Compound	Symmetry	Method	Result	observed
hexagonal Ni2GaAl	P-6m2, hexagonal	r2SCAN meta-GGA	incompressibility 147 GPa	-
beta-Ag2Te	P21/c	r2SCAN+rVV10	D_calc 8.42 g/cm^3; energy relative to the most stable decomposition products -45 meV/atom; energy of cohesion 3.01 eV/atom; total density of states (TDOS) at E_F 0.02 per eV per atom	density 8.5 g/cm³ (hessite), cohesive energy 2.82 eV per atom (heats of formation)
cubic Mg15SnTe16	I-43m, cubic	r2SCAN meta-GGA	modulus of elasticity in shear 10 GPa; elastic modulus 28 GPa	-
hexagonal Sc2GeSe(10-10) surface	P63/mmc, hexagonal	r2SCAN meta-GGA	WF 4.3 eV	-
rhombohedral ZnSnF6	R-3, rhombohedral	r2SCAN+rVV10	incompressibility 37 GPa	-
rhombohedral Sr4GeO6	R-3c, rhombohedral	r2SCAN meta-GGA	magnetization M 0.0 Bohr magnetons per atom	-
tetragonal SmRuGe(001) surface	P4/nmm, tetragonal	r2SCAN meta-GGA	surface energy 0.6 J m-2	-
trigonal MgBe4Se2S3	P3m1, trigonal	HSE06 with spin-orbit coupling where it matters, at 300 K	HSE06 hole DOS mass 0.98 mₑ	-